Simulation summary

crystal & space group & system & theory & remark & result & expt. \\
\hline
ordered NbS$_{0.75}$Se$_{1.25}$ & P3m1, trigonal & uniaxial [1$\bar{1}$00] strain of -1.2% & r2SCAN+D3(BJ) & - & average volume per atom 21.1 Å3/atom & - \\
HfNbO4 & I41md & - & r2SCAN meta-GGA & - & lowest q = 0 optical phonon frequency ν$_{opt}$ (minus sign if imaginary) -34.25 cm⁻¹ & - \\
MgZn4Se5 & R3m & - & DFT (PBEsol) & - & elastic tensor component C$_{13}$ 37.25 GPa; elastic tensor component C$_{33}$ 109.2 GPa; elastic tensor component C$_{44}$ 19.80 GPa; Poisson's ratio (Hill) 0.323; isotropic aggregate V$_P$ 4.364 km/s; transverse elastic wave velocity in the polycrystal 2.232 km/s & - \\
Mg2AuAg & I-4m2 & - & OFR2 & - & formation energy per atom -0.36 eV/atom & - \\
Ta$_2$Ti$_2$Ir$_3$Rh intermetallic & Fmmm, orthorhombic & - & DFT (PBEsol) & - & Debye characteristic temperature from elastic data 318.4 K & - \\
zirconium titanium silicide (ZrTiSi) & P$\bar{6}$2m, hexagonal & - & r2SCAN meta-GGA & - & formation energy per atom -0.85 eV/atom & - \\
AlB3N4 & P-43m & - & PET-OMAD-S (machine-learned potential) & - & average volume per atom 7.0 Å3/atom & - \\
La$_3$YBi$_4$ intermetallic & Cmmm, orthorhombic & under +2.25% shear between [100] and [001] & DFT (PBEsol) & - & DOS near E$_F$ (about ±0.2 eV) 0.150 states/eV per atom; elastic strain energy 3.254 meV atom⁻¹; shear stress 1.361 GPa & - \\
Ag$_4$NiAu intermetallic & P4/mmm, tetragonal & fixed Rh$_4$NiAu cell & MACE-MPA-0 (machine-learned potential) & - & lowest q = 0 optical phonon frequency ν$_{opt}$ (minus sign if imaginary) 68.86 cm⁻¹ & - \\
TiV$_2$SiC$_4$ & P3m1, trigonal & - & HSE06 hybrid DFT & - & bulk modulus 214 GPa & - \\
Sr$_2$Pd$_3$In intermetallic & R$\bar{3}$m, rhombohedral & - & optB88-vdW & - & formation energy per atom -0.65 eV/atom & - \\
NiAgAl$_2$ intermetallic & R3m, rhombohedral & - & r2SCAN meta-GGA & without LO-TO splitting & highest phonon wavenumber at q = 0 (without LO–TO splitting) 357 cm⁻¹ & - \\
Ti & P6/mmm & +0.75% uniaxial strain along [0001] & GFN1-xTB (tight binding) & without LO-TO splitting & highest phonon wavenumber at q = 0 (without LO–TO splitting) 283 cm⁻¹ & - \\
PbSiTeO6 & P312 & - & DFT (PBEsol) & - & average volume per atom 13.1 Å3/atom & - \\
barium strontium vanadium oxide (Ba$_2$SrV$_2$O$_8$) & R$\bar{3}$m, rhombohedral & - & HSE06 hybrid DFT & - & calculated bandgap energy 5.48 eV & - \\
Er2ScInO & P4/mmm & - & HSEsol & - & DOS near E$_F$ (about ±0.2 eV) 0.571 states/eV per atom; spin polarisation in the vicinity of the Fermi level -2.85 %; max. atomic spin moment m$_s$ 3.004 μB & - \\
Ca2AlC4 & I4/mmm & - & rMS-RPBEl & - & average volume per atom 14.7 Å3/atom & - \\
Ta$_3$HfW$_2$ intermetallic & P4/mmm, tetragonal & - & r2SCAN meta-GGA & - & density 16.86 g/cc; average nearest-neighbour interatomic distance 2.803 Å; unit-cell parameter a 3.261 Å; cell length c 10.09 Å; avg. NN distance at the Hf site (8 neighbors) 2.996 Å & - \\
CuAuTe2 & P3m1 & - & HSEsol+SOC & - & average volume per atom 26.1 Å3/atom & - \\
KH2I & P21/m & - & HSE06+D3 & - & calculated minimum direct energy gap 5.390 eV & - \\
B3 BeSe & - & +2.4% (111) biaxial strain & GW (G0W0 from HSE06) & - & calculated minimum direct energy gap 5.605 eV & unstrained BeSe (zincblende, F-43m): smallest direct gap = 5.5 eV (direct gap at zone centre) \\
ordered Sn$_{0.5}$Si$_2$Ge$_{1.5}$C & Imm2, orthorhombic & - & HISS & - & calculated bandgap energy 0.00 eV & - \\
α-Rh$_2$As & - & - & r2SCAN+SOC & - & DOS near E$_F$ (about ±0.2 eV) 0.347 states/eV per atom; ⟨v$_F$⟩ 8.010 10⁵ m/s; Drude ħω_p (rms average over x, y and z) 6.254 eV; product of resistivity and electron mean free path, averaged over directions 10.42 10⁻¹⁶ Ω m² & - \\
γ-nitrogen (N) & - & at p = 2 GPa & HSE06+BSE & - & lowest direct exciton binding energy 4.935 eV; lowest dipole-allowed exciton energy 7.553 eV; refractive index n at 589 nm with electron-hole interaction 1.480 & N2 (solid) at ambient pressure: refractive index = 1.22 (at 488 nm, 60 K) \\